Simulation summary

At the DFT-PBEsol level, Cu4In3Sb [#65] shows a formation energy of 0.22 eV/atom.
At the PET-OMat-S (machine-learned potential) level, Ta2Mo4C3 [#12] (C2/m chemical order, 39% hetero-pairs) shows a formation energy of -0.32 eV/atom.
According to DFT-PBEsol, CoPtF6 [P-31c] has a theoretical band gap of 0.25 eV.
At the EAM (force field) level, Pt2AgCu4 [#160] shows a volume of 13.3 Å³/atom.